crystal; case; theory; remark; result
NH3 on clean Al(111); associative (non-dissociative) adsorption at 0.91 nm⁻²; RPBE; -; shortest bond length between an N atom of the adsorbate and an Al atom of the surface 2.16 angstrom
NF3 on an amorphous Al2O3 film surface with [OH] = 7.2 nm⁻²; associative (non-dissociative) adsorption at 0.90 nm⁻²; r2SCAN+rVV10; "one small patch, and a learned potential made the glass; the surface is metastable, as it has a lower form"; "shortest bond length between an N atom of the adsorbate and an Al atom of the surface 2.42 angstrom; largest change in F-N bond length on adsorption -0.019 angstrom"
N(CH3)3(ads) on NiAl(110) with Al/Ni termination; -; rev-vdW-DF2; -; "closest N(ads)–Al(surf) contact 2.22 angstrom; C-N bond length of the adsorbed species 1.48 angstrom"
CH3CH2CH2N(CH3)CH3 adsorbed on Al-terminated θ-CuAl2(001); -; rev-vdW-DF2; -; "closest N(ads)–Al(surf) contact 2.24 angstrom; longest C-C bond length in the adsorbate 1.53 angstrom; maximum C–N bond distance in the adsorbate 1.50 angstrom"